DFT results

- InLaPdPt in R3m, no. 160, Cd-on-In substitution (Cd_In), 1 in every 8 substituted: DFT-r2SCAN electronic density of states near the Fermi level (within about 0.4 eV) 0.466 states/eV per atom
- Ag3Au12Cr in P4/mmm, no. 123, Cu-on-Ag substitution (Cu_Ag) (site 2 of 2), 1 in every 6 substituted: DFT-PBEsol electronic density of states near the Fermi level (within about 0.4 eV) 0.360 states/eV per atom, DOS spin polarization near EF 11.54 %, net μ_spin per cell 8.348 Bohr magnetons, maximum spin magnetic moment on a single atom 3.697 Bohr magnetons